Q: What does r2SCAN give for orthorhombic CaLaNiZn (space group No. 38)?
A: The average net Bader charge per Ca atom is 1.29 e, the average net Bader charge per La atom is 1.10 e, the average net Bader charge per Ni atom is -1.31 e and the average net Bader charge per Zn atom is -1.08 e.

Q: What does r2SCAN give for Al2S3 (space group C2/m)?
A: The average net Bader charge per Al atom is 2.37 e and the average net Bader charge per S atom is -1.58 e.

Q: What does r2SCAN+rVV10 give for triclinic C26H10N4S4 (space group No. 2)?
A: The average net Bader charge per C atom is 0.10 e, the average net Bader charge per H atom is 0.11 e, the average net Bader charge per N atom is -1.25 e and the average net Bader charge per S atom is 0.29 e.

Q: What does r2SCAN give for triclinic La6RhGe2S14 (space group No. 1)?
A: The average net Bader charge per La atom is 1.94 e, the average net Bader charge per Rh atom is 0.46 e, the average net Bader charge per Ge atom is 1.44 e and the average net Bader charge per S atom is -1.07 e.